Calculated properties

compound & space group & case & functional & result \\
\hline
ZrTi2Te6 & P-31m, trigonal & - & HSE06+D3(BJ) & density of states within about 0.2 eV of the Fermi energy 0.285 states/eV per atom \\
Y3B2 & R-3m, rhombohedral & at the lattice parameters of Y3C2 & r2SCAN+D3(BJ) & calculated band gap 0.0 eV \\